A neutral Ce vacancy (VCe) in Pd₂CeGe₂ (space group No. 139) (periodic cell with 25 atoms) was studied in SCAN+rVV10, where its DOS near E_F (about ±0.4 eV) equals 1.017 states/eV per atom, its spin polarization ratio near the Fermi energy equals 38.60 %, its cell spin magnetic moment equals 4.284 μ_B and its largest atomic spin magnetic moment equals 0.854 μ_B.
A (001) slab of Ga₂Mg₅ (space group No. 15) (4.5 Å thick) was studied in LDA (remark: doubtful), where its DOS near E_F (about ±0.2 eV) equals 0.455 states/eV per atom.
A (110) slab of AgKC₂ (space group No. 123) (14.9 Å thick) was studied in PBEsol, where its electron affinity χ equals 2.97 eV.
Within HSE06, ScY₃Mg₂ (space group No. 123) is found to have a DOS near E_F (about ±0.4 eV) of 0.975 states/eV per atom.